## Cs8Hg7CrH8F48 [Cm, #8]
r2SCAN meta-GGA results
heat of formation: -1.8 eV per atom

## ordered Cd0.125Zn0.875PSeS2 [C2, #5]
r²SCAN+D4 results
mean atomic volume: 21 Å³/atom